crystal	case	functional	shortest Ru-Si distance from the solute [Å]	shortest Ru-Ti distance from the solute [Å]	Bader charge of the Ru solute [e]	Voronoi volume of the Ru solute [Å³]
Ru substituting for Si at the (101) twin boundary in C54 TiSi2	most stable site, one solute atom per 0.80 nm², with a the shortest axis and c the longest	DFT (r2SCAN)	2.29	2.66	-1.43	14.1